With rev-vdW-DF2, we obtain for decomposition of adsorbed RhCl(CO)2 to adsorbed RhCl(CO) and adsorbed CO on Rh(111) with 6.0 preadsorbed Cl atoms per nm² (surface cell area 1.01 nm²) a Rh-C bond length in the transition state (breaking bond) of 2.80 Å, a magnitude of the imaginary vibrational wavenumber at the saddle point, slab kept rigid of 178 cm^-1, a net Bader charge on the adsorbate in the activated complex of -0.36 e and an E_ZPE(TS) − E_ZPE(IS) of -0.02 eV. Calculations on the reaction RhCp(CO)* → Rh(CO)* + (Cp)* on Al/Rh-terminated RhAl(110) with rev-vdW-DF2 yield a Rh-C bond length in the transition state (breaking bond) of 3.12 Å, a magnitude of the imaginary vibrational wavenumber at the saddle point, slab kept rigid of 84 cm^-1, a net Bader charge on the adsorbate in the activated complex of -1.30 e and an E_ZPE(TS) − E_ZPE(IS) of -0.08 eV.